Computed values

At the HSE level, Ti4GaAlN2 (#187) shows a density of states within about 0.4 eV of the Fermi energy of 0.323 states/eV per atom.